Simulation summary

compound	symmetry	case	theory	remark	mean electron mass [electron masses]
SnGe₂SiO₈	Pmmn	-	DFT (r2SCAN)	-	0.28
Al₄GeO₈	C2/m	-	PBE+D3	-	0.41
Al4B2P5N	P1	-	PBEsol+D3	-	0.47
SnPbGeSiO8	P2	-	DFT-PBEsol	-	0.18
P-gold(I) bromide	-	2D form, layer number N = 1	r2SCAN+D3(BJ)	doubtful	1.80
Mg₈S₆SeTe	Cm	-	DFT-PBE	-	0.23
B₆P₅N	P31m	-	DFT-PBEsol	-	0.33
InSc₂Y₃N₆	Cm	-	DFT-PBE	-	0.26
CdMg₃O₄	P3m1	-	DFT (r2SCAN)	-	0.39
GaInCd₃GeO₈	Cm	-	DFT (r2SCAN)	-	0.21
BaSrZr2O6	Fm-3m	-	DFT-PBE	-	0.50
Nb₂Zr₂Sr₂BaO₁₂	R3m	-	DFT-PBEsol	-	0.53
WMoV₄O₁₆	C2	-	LAK	-	1.02
TiHfMgSrO₆	Pmmm	-	RPBE	-	0.45
Sc3In2GaN6	R3	-	r2SCAN+D3(BJ)	-	0.21
GaInSe₂	R3m	-	PBE+D3(BJ)	-	0.08